Computed values

a-HfO₂ with OH coverage of 6.7 nm⁻², Cl atom (in C3H7Cl2Si; bonded to Si; one of 2 alike) of reacted Si(nPr)Cl3 (split into C3H7Cl2Si (on O) and Cl (on Hf)), adsorption density 0.84 nm⁻²; r2SCAN ΔSCF on r2SCAN+rVV10 geometries (remark: not checked against measurements; one small patch, and a learned potential made the glass; other products may be lower); core-level Cl 2p3/2 binding-energy shift (relative to Cl bonded to Si in gaseous Si(nPr)Cl3) -1.55 eV; initial-state part of the Cl 2p3/2 shift (relative to Cl bonded to Si in gaseous Si(nPr)Cl3) -0.68 eV; final-state (screening) part of the Cl 2p3/2 shift (relative to Cl bonded to Si in gaseous Si(nPr)Cl3) -0.87 eV
adsorbate-free Ru(0001), Cl atom (bonded to 3 Ru of the surface) of reacted SiCl2 (split into ClSi (on Ru) and Cl (on Ru)), adsorption density 0.99 nm⁻²; PBEsol ΔSCF on r2SCAN+rVV10 geometries (remark: not checked against measurements; other products may be lower); Cl 2p3/2 BE shift (after adding the work function of the surface without adsorbates, reference: Cl attached to Si in SiCl₂ vapor) -2.05 eV